[r2SCAN meta-GGA] Sc4SiSb (P21/m): net magnetic moment μ = 0.00 Bohr magnetons per atom
[r²SCAN+rVV10 shifted to the HSE06 gap] DySbI6 (C2) (remark: 4f levels left out): photon energy at which the direct absorption coefficient reaches 1 μm⁻¹ = 3.12 eV, calculated onset energy in excess of the band gap E_g = 0.10 eV, photon energy at which the direct absorption coefficient reaches 10 μm⁻¹ = 3.23 eV, direct absorption coefficient at 589 nm = 0.00 per μm, ideal PCE at 0.5 μm absorber thickness (direct transitions only) = 3.1 %
[r²SCAN+U+rVV10] MoF5 (C2/c): avg. Bader vol. (Mo) = 9.1 Å3, avg. Bader vol. (F) = 14.5 Å3
[r2SCAN meta-GGA] HfZr3C3N (R3m): ω_p = 4.50 eV, √⟨v_F²⟩ = 8.32 ×10⁵ m/s, ρ·λ = 21.1 ×10⁻¹⁶ Ω m², ħω_p,min = 3.44 eV, largest principal plasma frequency = 4.94 eV, best-axis ρλ = 17.6 ×10⁻¹⁶ Ω m²